Simulation summary

## ZrWS₃Se (Pm), under uniaxial strain of +3% in the [001] direction
GFN1-xTB (tight binding) results
remark: doubtful: it relaxed to a cell whose proportions differ from the given one's by over 8%
DOS within ~0.2 eV of EF: 0.873 states/eV per atom
E(ε) − E(0): 3.978 meV atom⁻¹
uniaxial tensile stress (negative in compression): 1.959 GPa